| Crystal | Space group | Case | Method | Remark | Result | observed |
|---|---|---|---|---|---|---|
| NaTi2Cl6 | P-31m, #162 | neutral Ti vacancy, 27 atoms/cell | HSE06 | doubtful | calculated largest energy gap near the Fermi level 1.458 eV | - |
| HfZrN2 | Pmmn, #59 | Nb substitutional on Hf, 1/8 substitution | PET-OMAD-S (machine-learned potential) | - | substitution energy E_sub 1.10 eV | - |
| Sr2Sc2O5 | C2/m, #12 | (110) surface, 7.7 Å slab | LDA | - | electron affinity χ 1.34 eV | - |
| Fe7Co | I4/mmm, #139 | - | r²SCAN+rVV10 | - | density of states N(E) averaged over approximately EF ± 0.4 eV 0.619 states/eV per atom; spin polarization ratio near the Fermi energy -54.39 %; highest spin magnetic moment among all atomic sites 2.813 μ_B | - |
| Mg3Au2Ag2 | C2/m, #12 | Zn substitutional on Mg (next to 2 Ag, 6 Au and 6 Mg), 1/12 substitution | PBEsol | - | density of states N(E) averaged over approximately EF ± 0.4 eV 0.269 states/eV per atom | - |
| TaRu3B | Pm-3m, #221 | neutral native Ru interstitial, 40 atoms/cell | BLYP | - | density of states N(E) averaged over approximately EF ± 0.4 eV 0.425 states/eV per atom | - |
| RhCu3Ga3 | P6_3/m, #176 | (0001) surface, 10.3 Å slab | HSE06 | doubtful: it includes the strain energy of another functional's geometry | E_surf 1.01 J/m2 | - |
| RhAl6Ge2 | P-62m | (10-10) surface, 11.6 Å film | HSE06 | doubtful: it includes the strain energy of another functional's geometry | E_surf 0.81 J/m2 | - |
| Sr2Rh3Sb4 | Fmmm, #69 | (110) surface, 10.3 Å slab | r2SCAN | - | density of states N(E) averaged over approximately EF ± 0.2 eV 0.471 states/eV per atom | - |
| TlCdCrCl6 | P312, #149 | - | PBE0-1/3 | - | calculated largest energy gap near the Fermi level 4.747 eV; calculated E_LUMO − E_HOMO 4.747 eV; highest spin magnetic moment among all atomic sites 2.909 μ_B | - |
| CaLaGaSi | Amm2, #38 | - | HSE12s | - | density of states N(E) averaged over approximately EF ± 0.4 eV 0.401 states/eV per atom | - |
| TlGeSbBr6 | P312, #149 | neutral Br vacancy, 27-atom supercell, referenced to the pure elements | HSE06 | doubtful: it includes the strain energy of another functional's geometry | formation energy 1.82 eV | - |
| YbPd3 | Pm-3m | - | r2SCAN | doubtful | density of states N(E) averaged over approximately EF ± 0.4 eV 4.505 states/eV per atom; modulus of rigidity (Hill average) 43.55 GPa; E_VRH 117.4 GPa; C44 65.60 GPa; Poisson's ratio (Hill) 0.348; longitudinal sound velocity vl (polycrystalline) 3.934 km s⁻¹ | - |
| SrCa5SeTe5 | Cm, #8 | - | PBEsol | - | enthalpy of formation -1.71 eV/atom | - |
| GdCuS2 | P2_1/c, #14 | (100) surface, 12.5 Å slab | HSE12s | - | magnetization M 1.75 μ_B/atom | - |
| KGeF2Cl | P2_1/m, #11 | (010) surface, 8.8 Å slab | PBEsol | - | electron affinity χ 2.61 eV | - |
| RhNbO4 | P2/c, #13 | (010) surface, 17.1 Å slab | HSE06 | - | E_surf 1.48 J/m2 | - |
| ZrW2MoS8 | Cm, #8 | - | r²SCAN+SOC | - | density of states N(E) averaged over approximately EF ± 0.4 eV 0.261 states/eV per atom | - |
| Mg2PbMnO6 | R3, #146 | - | PBEsol | - | modulus of rigidity (Hill average) 79.37 GPa; E_VRH 204.4 GPa; C11 278.3 GPa; C12 117.2 GPa; C13 103.1 GPa; C33 246.1 GPa | - |
| LaRh2P2 | Cmme, #67 | Y substitutional on La, 1/6 substitution | SOGGA11 | doubtful: it includes the strain energy of another functional's geometry | substitution energy E_sub 0.10 eV | - |
| Sc4CSeS2 | I4/mmm, #139 | - | HSE06 | - | average volume per atom 17.1 Å^3/atom | - |
| Sc2RuZn2 | I4/mmm | (101) surface, 12.6 Å film | r2SCAN | - | mean nearest-neighbor separation 2.628 angstrom; z_max − z_min of the slab's atomic positions 12.08 angstrom; separation of the closest pair of atoms 2.493 angstrom | - |
| KH4F5 | I4_1/a, #88 | - | LDA | - | calculated largest energy gap near the Fermi level 7.229 eV; calculated E_LUMO − E_HOMO 7.229 eV | - |
| CoCu3In6 | P3m1, #156 | neutral native Cu interstitial, 30-atom supercell, referenced to the pure elements | r²SCAN+rVV10 | - | formation energy 0.94 eV | - |
| CaPd7 | Fm-3m | Au substituting for Pd (next to 12 Pd), 1 in 28 | HISS | - | density of states N(E) averaged over approximately EF ± 0.4 eV 0.703 states/eV per atom | - |
| BeSe (beryllium selenide) | P4/nmm, #129 | - | r²SCAN50 | - | calculated largest energy gap near the Fermi level 5.782 eV; calculated E_LUMO − E_HOMO 5.782 eV | BeSe (adamantine, F-43m): band gap = 4.3 eV (300 K) |
| Pt4CuAl3 | Fmmm, #69 | (100) surface, 4.0 Å slab | PBEsol | - | density of states N(E) averaged over approximately EF ± 0.2 eV 0.416 states/eV per atom | - |
| Hg2Zn3Se3Te2 | R3m, #160 | (11-20) surface, 8.5 Å slab | r²SCAN+rVV10 | doubtful: it includes the strain energy of another functional's geometry | E_surf 0.30 J/m2 | - |
| Ge2SeTe | R3m, #160 | (11-20) surface, 8.2 Å slab | LDA | - | electron affinity χ 4.24 eV | - |
| IrSbAs | P2_1/c, #14 | (110) surface, 8.5 Å slab | HSE06 | - | workfunction 4.74 eV | - |
| SrCa2ZnO4 | Cmcm, #63 | Hg substitutional on Zn, 1/4 substitution | r2SCAN | - | unit-cell edge length a 3.406 angstrom; unit cell dimension b 11.53 angstrom; c-axis length 11.81 angstrom; avg. dopant–NN distance (4 neighbors) 2.204 angstrom; change in average atomic volume 2.903 % | - |
| Ag8Sn3 | C2/m, #12 | Sb substitutional on Sn (next to 11 Ag and 1 Sn), 1/9 substitution | r2SCAN | - | unit-cell edge length a 9.452 angstrom; unit cell dimension b 4.274 angstrom; c-axis length 10.76 angstrom; avg. dopant–NN distance (12 neighbors) 3.043 angstrom; change in average atomic volume 0.368 % | - |